Simulation summary

the aqueous equilibrium [InCl2(H2O)4]⁺ + Cl⁻ ⇌ [InCl3(H2O)3] + H2O was studied in ωB97M-V/C-PCM//B3LYP-D4 with no outer waters (remark: the same calculation in ωB97M-V/SMD missed its lab check), where its log10 of the complex formation constant at 25 °C equals 9.4. the aqueous equilibrium [Bi(H2O)8]³⁺ + H3SiO4⁻ ⇌ [Bi(H3SiO4)(H2O)7]²⁺ + H2O (ligand, in any protonation state: silicate) was studied in r2SCAN-D4/SMD//B3LYP-D4 with 12 explicit outer waters (remark: the same calculation in ωB97M-V/SMD missed its lab check; the method's mean absolute error on like measurements is 1.9 log units), where its log10 of the complex formation constant at 25 °C equals 4.4. Within r2SCAN-D4/SMD//B3LYP-D4 with no outer waters, [TiF3(H2O)3] + F⁻ = [TiF4(H2O)2]⁻ + H2O in water (remark: the same calculation in ωB97M-V/SMD missed its lab check; the method's mean absolute error on like measurements is 8.8 log units) is found to have a log10 of the complex formation constant at 25 °C of 14.8. the aqueous equilibrium [Sr(H2O)9]²⁺ + C6H5O7³⁻ ⇌ [Sr(C6H5O7)(H2O)5]⁻ + 4 H2O (ligand, in any protonation state: citrate) was studied in r2SCAN-D4/SMD//B3LYP-D4 with no outer waters (remark: the same calculation in ωB97M-V/SMD missed its lab check; the method's mean absolute error on like measurements is 8.8 log units), where its log10 of the complex formation constant at 25 °C equals 11.9. the displacement of 2 H2O from aqueous [Sc(H2O)7]³⁺ by one C5H7O2⁻ anion to form [Sc(C5H7O2)(H2O)5]²⁺ (ligand, in any protonation state: acetylacetonate) was studied in r2SCAN-D4/SMD//B3LYP-D4 with no outer waters (remark: the same calculation in ωB97M-V/SMD missed its lab check; the method's mean absolute error on like measurements is 8.8 log units), where its log10 of the complex formation constant at 25 °C equals 21.6. Within ωB97M-V/SMD//B3LYP-D4 with no outer waters, the aqueous equilibrium [SbF4(H2O)]⁻ + F⁻ ⇌ [SbF5]²⁻ + H2O (remark: this method missed its lab check; the method's mean absolute error on like measurements is 8.1 log units) is found to have a log10 of the complex formation constant at 25 °C of 8.5 and a standard free energy of reaction (ΔG°_r, 25 °C) of -48.3 kJ/mol. Within ωB97M-V/SMD//B3LYP-D4 with no outer waters, the binding of F⁻ to [Zn(H2O)6]²⁺ in aqueous solution to form [ZnF(H2O)5]⁺ and H2O (remark: this method missed its lab check; the method's mean absolute error on like measurements is 8.1 log units) is found to have a log10 of the complex formation constant at 25 °C of 13.2 and a standard free energy of reaction (ΔG°_r, 25 °C) of -75.2 kJ/mol. the reaction between neutral C2H3N3 and the [Ag(H2O)5]⁺ cation in water that yields [Ag(C2H3N3)(H2O)2]⁺ and releases 3 H2O (ligand, in any protonation state: 1,2,4-triazole) was studied in DLPNO-CCSD(T)/CBS//B3LYP-D4 plus ωB97M-V/SMD solvation with no outer waters (remark: the same calculation in ωB97M-V/SMD missed its lab check; the method's mean absolute error on like measurements is 9.5 log units; a structure keeps a stray imaginary mode), where its log10 of the complex formation constant at 25 °C equals 6.6. the aqueous equilibrium [Ru(H2O)6]³⁺ + C7H3NO4²⁻ ⇌ [Ru(C7H3NO4)(H2O)3]⁺ + 3 H2O (ligand, in any protonation state: dipicolinate) was studied in PBE0-D3(BJ)/SMD//B3LYP-D4 with no outer waters (remark: the same calculation in ωB97M-V/SMD missed its lab check; the method's mean absolute error on like measurements is 8.8 log units), where its log10 of the complex formation constant at 25 °C equals 39.0. Within DLPNO-CCSD(T)/CBS//B3LYP-D4 plus ωB97M-V/SMD solvation with no outer waters, the aqueous equilibrium [Pd(H2O)4]²⁺ + NO3⁻ ⇌ [Pd(NO3)(H2O)3]⁺ + H2O (ligand, in any protonation state: nitrate) (remark: the same calculation in ωB97M-V/SMD missed its lab check; the method's mean absolute error on like measurements is 9.5 log units) is found to have a log10 of the complex formation constant at 25 °C of 6.6. the reaction [Cu(C3H4N2)(H2O)4]²⁺ + C3H4N2 ⇌ [Cu(C3H4N2)2(H2O)4]²⁺ in aqueous solution (ligand, in any protonation state: imidazole) was studied in LC-ωPBE-D3(BJ)/SMD//B3LYP-D4 with no outer waters (remark: the same calculation in ωB97M-V/SMD missed its lab check; the method's mean absolute error on like measurements is 8.8 log units), where its log10 of the complex formation constant at 25 °C equals 6.2. the replacement of H2O by F⁻ in aqueous [RuF5(H2O)]²⁻ to form [RuF6]³⁻ was studied in PBE0-D3(BJ)/SMD//B3LYP-D4 with no outer waters (remark: the same calculation in ωB97M-V/SMD missed its lab check; the method's mean absolute error on like measurements is 8.8 log units), where its log10 of the complex formation constant at 25 °C equals 4.3. Within r2SCAN-D4/SMD//B3LYP-D4 with no outer waters, the aqueous-phase ligand substitution step [Co(NH3)4(H2O)2]²⁺ + NH3 ⇄ [Co(NH3)5(H2O)]²⁺ + H2O (remark: the same calculation in ωB97M-V/SMD missed its lab check; the method's mean absolute error on like measurements is 8.8 log units) is found to have a log10 of the complex formation constant at 25 °C of 3.0. the formation of [Ru(CN)(H2O)5]²⁺ from [Ru(H2O)6]³⁺ and CN⁻ in aqueous solution with release of H2O (ligand, in any protonation state: cyanide) was studied in ωB97M-V/SMD//B3LYP-D4 with no outer waters (remark: this method missed its lab check; the method's mean absolute error on like measurements is 8.1 log units), where its log10 of the complex formation constant at 25 °C equals 26.4 and its standard free energy of reaction (ΔG°_r, 25 °C) equals -150.4 kJ/mol. Within r2SCAN-D4/SMD//B3LYP-D4 with no outer waters, the ligand exchange [Au(H2O)4]³⁺ + Br⁻ → [AuBr(H2O)3]²⁺ + H2O in water (remark: the same calculation in ωB97M-V/SMD missed its lab check; the method's mean absolute error on like measurements is 8.8 log units) is found to have a log10 of the complex formation constant at 25 °C of 27.5. Within DLPNO-CCSD(T)/CBS//B3LYP-D4 plus ωB97M-V/SMD solvation with no outer waters, the formation of [Ga(CHN4)(H2O)5]²⁺ from [Ga(H2O)6]³⁺ and CHN4⁻ in aqueous solution with release of H2O (ligand, in any protonation state: tetrazolate) (remark: the same calculation in ωB97M-V/SMD missed its lab check; the method's mean absolute error on like measurements is 9.5 log units) is found to have a log10 of the complex formation constant at 25 °C of 9.9. the aqueous equilibrium [Zn(H2O)6]²⁺ + C2O4²⁻ ⇌ [Zn(C2O4)(H2O)4] + 2 H2O (ligand, in any protonation state: oxalate) was studied in ωB97M-V/SMD//B3LYP-D4 with 12 explicit outer waters (remark: this method missed its lab check; the method's mean absolute error on like measurements is 1.8 log units), where its log10 of the complex formation constant at 25 °C equals 6.1 and its standard free energy of reaction (ΔG°_r, 25 °C) equals -34.6 kJ/mol. the formation of [Ru(C2H3N3)(OH)(H2O)4]²⁺ from [Ru(H2O)6]³⁺ and C2H2N3⁻ in aqueous solution with release of H2O (ligand, in any protonation state: 1,2,4-triazole) was studied in ωB97M-V/C-PCM//B3LYP-D4 with no outer waters (remark: the same calculation in ωB97M-V/SMD missed its lab check), where its log10 of the complex formation constant at 25 °C equals 39.9. Within ωB97M-V/SMD//B3LYP-D4 with 12 explicit outer waters, the reaction of [Mn(H2O)6]²⁺ with C5H7O2⁻ in water to give [Mn(C5H7O2)(H2O)4]⁺ and 2 H2O (ligand, in any protonation state: acetylacetonate) (remark: this method missed its lab check; the method's mean absolute error on like measurements is 1.8 log units) is found to have a log10 of the complex formation constant at 25 °C of 7.4 and a standard free energy of reaction (ΔG°_r, 25 °C) of -42.5 kJ/mol. the conversion of [Sn(H2O)5]²⁺ to dissolved [Sn(C2O4)(H2O)2] in water with uptake of one C2O4²⁻ and loss of 3 H2O (ligand, in any protonation state: oxalate) was studied in PBE0-D3(BJ)/SMD//B3LYP-D4 with 12 explicit outer waters (remark: the same calculation in ωB97M-V/SMD missed its lab check; the method's mean absolute error on like measurements is 2.2 log units), where its log10 of the complex formation constant at 25 °C equals 6.6. Within LC-ωPBE-D3(BJ)/SMD//B3LYP-D4 with no outer waters, the reaction [Au(H2O)4]³⁺ + C3H2O4²⁻ ⇌ [Au(C3H3O4)(OH)(H2O)2]⁺ + H2O in aqueous solution (ligand, in any protonation state: malonate) (remark: the same calculation in ωB97M-V/SMD missed its lab check; the method's mean absolute error on like measurements is 8.8 log units) is found to have a log10 of the complex formation constant at 25 °C of 42.6. the binding of C2O4²⁻ to [Fe(C2O4)(H2O)4]⁺ in water to give [Fe(C2O4)2(H2O)2]⁻ and 2 H2O (ligand, in any protonation state: oxalate) was studied in LC-ωPBE-D3(BJ)/SMD//B3LYP-D4 with no outer waters (remark: the same calculation in ωB97M-V/SMD missed its lab check; the method's mean absolute error on like measurements is 8.8 log units), where its log10 of the complex formation constant at 25 °C equals 20.8. Within PBE0-D3(BJ)/SMD//B3LYP-D4 with no outer waters, the aqueous equilibrium [Co(H2O)6]²⁺ + C4H4NO2⁻ ⇌ [Co(C4H4NO2)(H2O)5]⁺ + H2O (ligand, in any protonation state: succinimidate) (remark: the same calculation in ωB97M-V/SMD missed its lab check; the method's mean absolute error on like measurements is 8.8 log units) is found to have a log10 of the complex formation constant at 25 °C of 10.9. Within PBE0-D3(BJ)/SMD//B3LYP-D4 with no outer waters, the solution equilibrium [Ru(C2H7NO)(H2O)4]^3+ + C2H7NO <=> [Ru(C2H7NO)2(H2O)2]^3+ + 2 H2O with water as the solvent (ligand, in any protonation state: ethanolamine) (remark: the same calculation in ωB97M-V/SMD missed its lab check; the method's mean absolute error on like measurements is 8.8 log units) is found to have a log10 of the complex formation constant at 25 °C of 14.7.